DFT results

Q: What does PBEsol on r²SCAN geometries give for interstitial osmium (Os_i) diffusion in NTi (#225) (remark: not checked against measurements)?
A: The migration energy for three-dimensional diffusion is 0.94 eV and the solution energy at the highest saddle point, relative to bulk Os is 11.99 eV.

Task: estimate the optB86b-vdW on r²SCAN geometries result for Ca migration by the vacancy mechanism in VN (P-6m2) (on V's site, paired with a vacancy of V) (remark: not checked against measurements; a structure wasn't relaxed in its final electronic state; activation energies built on it missed their lab check).
Answer: migration barrier within the (001) plane 2.61 eV, upper limit on the migration energy for diffusion in all three dimensions 2.87 eV and E_saddle,max (solute hops) − E_min (solute–vacancy pair) 0.60 eV

Q: What does optB86b-vdW on r²SCAN geometries give for interstitial silicon (Si_i) diffusion in CHf (#225) (remark: not checked against measurements)?
A: The migration energy for three-dimensional diffusion is 2.28 eV and the solution energy at the highest saddle point, relative to bulk Si is 8.00 eV.

Q: What does r2SCAN give for diffusion of the B interstitial or interstitialcy along the Σ5 (310)[001] symmetric tilt grain boundary in diamond-cubic Si (defect charge 0) (remark: not checked against measurements)?
A: The migration barrier along [001] is 0.77 eV and the migration barrier along [1-30] is 0.92 eV.

Task: estimate the optB86b-vdW on r²SCAN geometries result for interstitial lithium (Li_i) diffusion in Nb (#229) (remark: not checked against measurements; too small to resolve in some methods; activation energies built on it missed their lab check).
Answer: migration energy for three-dimensional diffusion 0.01 eV

Task: estimate the PBEsol on r²SCAN geometries result for interstitial tungsten (W_i) diffusion in Ni3Si (#221) (remark: not checked against measurements).
Answer: migration energy for three-dimensional diffusion 1.77 eV and solution energy at the highest saddle point, relative to bulk W 6.79 eV

Q: What does PBEsol give for diffusion of the pair of substitutional P and a vacancy on Si sites in bulk C11b MoSi2 (remark: not checked against measurements)?
A: The activation barrier for migration is 0.82 eV.

Q: What does optB86b-vdW on r²SCAN geometries give for Nb migration by the vacancy mechanism in TaB2 (P6/mmm) (on Ta's site, paired with a vacancy of Ta) (remark: not checked against measurements; activation energies built on it missed their lab check)?
A: The migration barrier within the (001) plane is 6.09 eV, the upper limit on the migration energy for diffusion in all three dimensions is 8.27 eV and the E_saddle,max (solute hops) − E_min (solute–vacancy pair) is 5.92 eV.